Task: estimate the transition-state theory on rev-vdW-DF2//r2SCAN+rVV10 result for the reaction C7H5O2* + H* → PhCOOH at a full inhibitor layer of benzoic acid (bound by PhCOOH + OH* → C7H5O2* + H2O; 5.0 per nm²) on amorphous HfO2 with 6.7 OH per nm² (1.19 nm² cell) (remark: r2SCAN+rVV10 missed its lab check on layers' densities and losses; one patch of a glass that a learned potential made; the loss may only thin the layer).
Answer: log10 of the net rate per site in s⁻¹, ignoring competing reactions (150 °C) 3.3, log10 of the net rate per site in s⁻¹, ignoring competing reactions (250 °C) 6.3, log10 of the net rate per site in s⁻¹, ignoring competing reactions (350 °C) 7.8 and log10 of the net rate per site in s⁻¹, ignoring competing reactions (450 °C) 8.7

Q: What does transition-state theory on optB88-vdW//r2SCAN+rVV10 give for bis(ethylcyclopentadienyl)ruthenium adsorbed on a full inhibitor layer of pentanenitrile (bound by BuCN → C5H8N* + ½ H2; 2.8 per nm²) on bare TiN(100) slab (supercell area of 1.78 nm²) (remark: not checked against measurements; with estimated vibrations)?
A: The Arrhenius activation energy of molecular desorption (250 °C) is 0.98 eV, the log10 of the rate constant of molecular desorption in s⁻¹ (150 °C) is 6.5, the log10 of the rate constant of molecular desorption in s⁻¹ (250 °C) is 8.8 and the log10 of the rate constant of molecular desorption in s⁻¹ (350 °C) is 10.3.

Task: estimate the optB88-vdW//r2SCAN+rVV10 result for the reaction Cl* + HfCp(NMe2)3 → NMe2* + Hf(C5H5)Cl(NMe2)2 (HfCp(NMe2)3 = (cyclopentadienyl)tris(dimethylamido)hafnium) on Cl/Si(100)-(2×1) at one Cl per dimer atom (supercell area of 1.18 nm²) (remark: r2SCAN+rVV10 missed its lab check on barriers; a lower path may exist; an electron probably moves on adsorption).
Answer: activation barrier (from the adsorbed state) 1.21 eV

Task: estimate the optB88-vdW//r2SCAN+rVV10 result for the reaction [C8H17O3P]H* + Ru(EtCp)2 → [C8H17O3P]Ru(EtCp)* + EtCpH (Ru(EtCp)2 = bis(ethylcyclopentadienyl)ruthenium) at a full inhibitor layer of octylphosphonic acid (bound by OctPO3H2 + OH* → PC8H18O3* + H2O; 4.1 per nm²) on amorphous SiO2 film surface with an areal OH density of 4.1/nm² (supercell area of 1.45 nm²) (remark: not checked against measurements; from a constrained structure, not a true saddle; one patch of a glass that a learned potential made; the slab has a lower form).
Answer: transition-state energy (relative to the separated reactants) 4.73 eV and activation barrier (from the adsorbed state) 5.57 eV

Q: What does transition-state theory on rev-vdW-DF2//r2SCAN+rVV10 give for the reaction [C4H9S]* + SiH2(NEt2)2 → NEt2* + [C4H9S]SiH2(NEt2) (SiH2(NEt2)2 = bis(diethylamino)silane) at a full inhibitor layer of butanethiol (bound by BuSH → C4H9S* + ½ H2; 5.7 per nm²), less one molecule per cell, on bare Ru(0001) (1.57 nm² cell, gas at 10 Pa) (remark: not checked against measurements; from a constrained structure, not a true saddle; with estimated vibrations)?
A: The log10 of the rate constant of the reaction from the adsorbed state in s⁻¹ (250 °C) is -22.2.

Q: What does transition-state theory on optB88-vdW//r2SCAN+rVV10 give for tris(methylcyclopentadienyl)yttrium adsorbed on clean W(110) (1.13 nm² surface unit cell, gas-phase pressure of 10 Pa) (remark: not checked against measurements; crowded by its periodic images; the adsorbed molecule has a nearly broken bond)?
A: The log10 of the equilibrium fractional coverage by the intact molecule, ignoring reactions (250 °C) is 0.0.

Q: What does optB88-vdW//r2SCAN+rVV10 give for the reaction [C4H9S]* + MoO2Br2 → Br* + [C4H9S]MoO2Br* at a full inhibitor layer of butanethiol (bound by BuSH → C4H9S* + ½ H2; 5.9 per nm²) on clean Mo(110) (supercell area of 1.54 nm²) (remark: not checked against measurements; other bonds change too)?
A: The reaction energy (from the separated reactants to the adsorbed products) is -1.78 eV and the reaction energy (from the separated reactants to the separated products) is 2.55 eV.

Q: What does optB88-vdW//r2SCAN+rVV10 give for hydridodimethylaluminium adsorbed on a full inhibitor layer of aniline (bound by aniline → C6H6N* + ½ H2; 5.4 per nm²) on clean Cu(111) (supercell area of 1.48 nm²) (remark: not checked against measurements)?
A: The molecular adsorption energy (negative if bound) is -0.47 eV.

Task: estimate the transition-state theory on rev-vdW-DF2//r2SCAN+rVV10 result for MoCl5 adsorbed on a full inhibitor layer of butylphosphonic acid (bound by BuPO3H2 + OH* → PC4H10O3* + H2O; 3.4 per nm²) on amorphous MoO3 with 4.1 OH per nm² (a model of molybdenum's native oxide) (1.46 nm² cell) (remark: not checked against measurements; one patch of a glass that a learned potential made; with estimated vibrations).
Answer: Arrhenius activation energy of molecular desorption (400 °C) 0.84 eV, log10 of the rate constant of molecular desorption in s⁻¹ (250 °C) 9.2, log10 of the rate constant of molecular desorption in s⁻¹ (400 °C) 11.1 and log10 of the rate constant of molecular desorption in s⁻¹ (550 °C) 12.2